## ordered Hf0.5Zr0.5O2 in Pc, complex formed by zirconium-site aluminum and hafnium-site scandium (AlZr–ScHf), alloy with ordered site occupancy
HSE06 results
remark: the host may rearrange around Al_Zr–Sc_Hf(0); Al_Zr–Sc_Hf can rearrange into a lower defect
charge-state transition level (0/-2) referenced to the VBM: 1.50 eV
charge-state transition level (0/-2) under the CBM: 4.08 eV

## Ga5P3Se3 in Pmm2, phosphorus self-interstitial (P(i))
HSE06 results
charge-state transition level (+1/-1) referenced to the VBM: 0.88 eV
charge-state transition level (+1/-1) under the CBM: 0.71 eV

## Cu2O in Pn-3m, complex formed by copper-site zinc and copper-site zinc (ZnCu–ZnCu)
HSE06 results
remark: the host may rearrange around Zn_Cu–Zn_Cu(-1)
charge-state transition level (0/-1) referenced to the VBM: 1.89 eV
charge-state transition level (0/-1) under the CBM: 0.14 eV

## Mg2InSbN4 in Pmn21, W on Sb's site
HSE06 results
charge-state transition level (+1/0) referenced to the VBM: 2.21 eV
charge-state transition level (+1/0) under the CBM: 0.03 eV

## BaMg(CO3)2 in R-3, K on Ba's site
r2SCAN with HSE06 band edges results
remark: further charges may be stable
charge-state transition level (0/-1) referenced to the VBM: 1.42 eV
charge-state transition level (0/-1) under the CBM: 4.83 eV

## grossular (Ca3Al2Si3O12), calcium-site praseodymium (PrCa)
HSE06 results
remark: 4f levels left out
charge-state transition level (+1/0) referenced to the VBM: 5.81 eV
charge-state transition level (+1/0) under the CBM: 1.26 eV
charge-state transition level (0/-1) referenced to the VBM: 7.05 eV
charge-state transition level (0/-1) under the CBM: 0.01 eV

## monoclinic ZrO2 in P21/c, Sc on Zr's site next to Ti on Zr's site
r2SCAN results
charge-state transition level (-1/-2) referenced to the VBM: 3.60 eV

## B4 ZnO, complex formed by zinc-site silver and oxygen-site fluorine (AgZn–FO)
PBE0 results
charge-state transition level (+1/0) referenced to the VBM: 1.10 eV

## SrCuAs in P63/mmc, O on As's site
r2SCAN with HSE06 band edges results
charge-state transition level (+1/0) referenced to the VBM: 0.04 eV
charge-state transition level (+1/0) under the CBM: 0.50 eV
charge-state transition level (0/-1) referenced to the VBM: 0.36 eV
charge-state transition level (0/-1) under the CBM: 0.17 eV

## YCuTe2 in P3m1, interstitial H
r2SCAN+rVV10 with HSE06 band edges results
charge-state transition level (+1/-1) referenced to the VBM: 0.27 eV
charge-state transition level (+1/-1) under the CBM: 0.86 eV

## HT-clinoenstatite MgSiO3, silicon-site phosphorus (PSi)
DD-RSH-CAM results
charge-state transition level (+1/-1) referenced to the VBM: 6.99 eV
charge-state transition level (+1/-1) under the CBM: 2.09 eV

## ZnInGaO4 in Cmcm, indium-site magnesium (MgIn)
r2SCAN with HSE06 band edges results
remark: further charges may be stable
charge-state transition level (0/-1) referenced to the VBM: 1.09 eV
charge-state transition level (0/-1) under the CBM: 1.65 eV